Simulation summary

At the transition-state theory on PBEsol level, an isolated Mg adatom at the A-type step (square microfacet) of Pd(111) (remark: the same calculation in r2SCAN+rVV10 missed its lab check on barriers; only a scale, as the barrier is under 3 kT) shows an adatom jump rate per path on the terrace at 100 °C of 2.6e+11 s⁻¹, an adatom jump rate per path on the terrace at 250 °C of 5.2e+11 s⁻¹ and an adatom jump rate per path on the terrace at 400 °C of 7.6e+11 s⁻¹.